DFT results

Calculations on Fe-site Cr (next to 2 Co, 4 Fe, 2 Ni and 4 Pt) in Ni<sub>3</sub>Pt<sub>4</sub>Co<sub>3</sub>Fe<sub>6</sub> (Cmmm) (site fraction 1/12) with MACE-MPA-0 (machine-learned potential) yield an energy of substitution of 0.26 eV.
With DFT-HSE06, we obtain for a KAsF<sub>6</sub>(11-20) slab (R-3m) (film 7.5 angstroms in thickness) a surface energy σ of 0.07 J m⁻².
Calculations on a neutral missing In atom (site 3 of 3) in Al<sub>3</sub>GaIn<sub>4</sub>P<sub>8</sub> (Cm) (32-site supercell, all Δμ = 0 relative to the elemental phases) with BEEF-vdW (remark: doubtful: it includes the strain energy of another functional's geometry) yield a defect formation enthalpy ΔH<sub>f</sub> of 2.69 eV.
Calculations on vanadium-site Er (12-fold site) in V<sub>3</sub>B<sub>2</sub> (P4/mbm) (site fraction 1/18) with DFT-r2SCAN (remark: doubtful: it includes the strain energy of another functional's geometry) yield an energy of substitution of 4.09 eV.